First-principles data

Nb2Te2Se (space group P21/m) | DFT-PBEsol | ω_ln including spin–orbit interaction 12.7 meV | defect-free London length λ_L with spin-orbit effects included 135 nm | ξ_0 (clean limit, with SOC) 136 nm | relative spread of the superconducting gap Δ_k across the Fermi surface with spin–orbit coupling (SOC) 87 % | λ × mean-squared phonon energy with spin-orbit interaction 153 meV²
Sc6OsBi2 (space group P-62m) | DFT-PBEsol | ω_ln including spin–orbit interaction 10.7 meV | defect-free London length λ_L with spin-orbit effects included 136 nm | ξ_0 (clean limit, with SOC) 69 nm | relative spread of the superconducting gap Δ_k across the Fermi surface with spin–orbit coupling (SOC) 42 % | λ × mean-squared phonon energy with spin-orbit interaction 148 meV²